Formula	Space group	Method	Remark	Result
EuCuSF	P4/nmm	r²SCAN	the magnetic order is undecided	net spin moment 1.8 μB per atom
monoclinic Fe5F12	C2/m	GGA-PBE	-	net spin moment 0.0 μB per atom
YZnSi	P63/mmc	r²SCAN	-	rigidity modulus 67 GPa; modulus of elasticity 161 GPa
CsCu2IBr2	Pm	PBEsol, harmonic	-	lowest Γ-point optical phonon frequency (PBEsol, negative if imaginary) 23 cm⁻¹; highest zone-centre vibrational frequency in PBEsol neglecting LO–TO splitting 190 cm⁻¹; PBEsol frequency of the softest cell-doubling mode (negative values denote imaginary modes) -10 cm⁻¹; most negative phonon frequency (PBEsol, 0 if no imaginary modes) -10 cm⁻¹; maximum phonon frequency (PBEsol) 195 cm⁻¹
orthorhombic Ca3VN3	Cmcm	r²SCAN	-	density 3.20 g/cc; energy above the lowest-energy combination of other phases -38 meV/atom; atomization energy per atom 4.88 eV per atom
monoclinic ordered CuBSe0.5S1.5	C2	PBEsol, at 300 K with vibrations	-	PBEsol volume at 300 K including vibrational effects 14.57 Å^3/atom
LiMnO2	C2/c	r²SCAN	-	net spin moment 0.0 μB per atom
mariinskite (BeCr2O4)	-	r²SCAN+U	-	average volume per atom 9 Å^3/atom
tetragonal Na2BaAs2	I4/mmm	HSEsol	-	formation energy from the elements -0.8 eV per atom
rhombohedral GdH2Br	R-3m	r²SCAN+rVV10	-	theoretical smallest direct band-gap energy Eg,dir 2.16 eV
trigonal Ac3BiO6	P3m1	r²SCAN	-	net spin moment 0.0 μB per atom
Rb3Fe4F13	I4/mmm	the learned potential PET-OMATPES, at its own relaxed structure and not DFT's	-	mean atomic volume of the MLFF-optimized structure 13.78 Å^3/atom; E_f (MLIP energies, MLIP-relaxed geometries) -2.668 eV per atom; machine-learned force field energy above the hull of competing phases at MLFF-optimised geometries 72 meV/atom